First-principles data

Formula; Space group; Case; Method; Remark; Result
cesium barium iodide CsBaI3; Pnma; (100)-oriented surface, film thickness 9.1 Å; HSE06@PBE; -; calculated direct band gap 4.622 eV
Ca3AsPO8; R3m; -; DFT-LDA; doubtful; harmonic average of the effective mass of holes over crystal directions 2.283 m0
magnesium phosphide Mg3P2; P-3m1; (0001)-oriented surface, film thickness 13.0 Å; HSE; -; ionization energy 4.26 eV
CeNi2SiGe; I4mm; (100) surface, 4.1 Å film; SevenNet-l3i5 (machine-learned potential); -; surface energy σ 1.21 J/m^2